First-principles data

We ran r2SCAN meta-GGA on SnSr3Cl8 in No. 139 and found that its K0 is 39 GPa.

When Na3Fe3TiO8 in P2/m is calculated with r²SCAN+U, the K0 is 110 GPa.

We ran r2SCAN meta-GGA on Bi5Ru2O12 in C2/m and found that its K0 is 118 GPa.

We ran r2SCAN meta-GGA on η-AuSn4 in Ccce and found that its K0 is 61 GPa.

We ran DFT (PBEsol) on spinel Ti2CuS4 and found that its K0 is 108 GPa.

When GaV3C2 in No. 194 is calculated with r2SCAN meta-GGA, the K0 is 216 GPa.

When TiSnO4 in P-421m is calculated with r2SCAN meta-GGA, the K0 is 219 GPa.

We ran r²SCAN+U on Ta16CrNi7O48 in No. 12 and found that its K0 is 204 GPa.

We ran r2SCAN meta-GGA on GdYO2 in P63/mmc and found that its K0 is 109 GPa.

We ran r²SCAN+rVV10 on NbSeS in No. 164 and found that its K0 is 48 GPa.

We ran r²SCAN+U on nickel niobate in No. 2 and found that its K0 is 97 GPa.

When ScTi2N3 in P-3m1 is calculated with r2SCAN meta-GGA, the K0 is 267 GPa.

When MoTa7Ba8O16N8 in No. 99 is calculated with r2SCAN meta-GGA, the K0 is 128 GPa.

When BeZnSe2 in No. 122 is calculated with r2SCAN meta-GGA, the K0 is 72 GPa.

We ran r²SCAN+rVV10 on Sr3SiO in No. 62 and found that its K0 is 52 GPa.

We ran r2SCAN meta-GGA on ZnSmPO in No. 166 and found that its K0 is 107 GPa.